Simulation summary

a shorted capacitor of polar (Pca21) HfO2 (001) between Co-ended CoSi2(001) electrodes, 8 cation planes thick, fluorite-type CoSi2 strained to fit the film, abrupt single-domain model, polarization counted from cubic fluorite, polarized from bottom to top, with one O moved from the film's outermost layer into the electrode at the top interface, one per 52 Å², neutral cell; PBEsol on r2SCAN+rVV10 geometries (remark: the same calculation in r2SCAN+rVV10 missed its lab check; the electrode is strained by up to 5.6%); energy to move that O into the electrode: 3.20 eV
a shorted capacitor of polar (Pca21) ZrO2 (001) between Co-ended CoSi2(001) electrodes, 8 cation planes thick, fluorite-type CoSi2 strained to fit the film, abrupt single-domain model, polarization counted from cubic fluorite, polarized from bottom to top, with one O moved from the film's outermost layer into the electrode at the top interface, one per 53 Å², neutral cell; LDA on r2SCAN+rVV10 geometries (remark: the same calculation in r2SCAN+rVV10 missed its lab check); energy to move that O into the electrode: 3.25 eV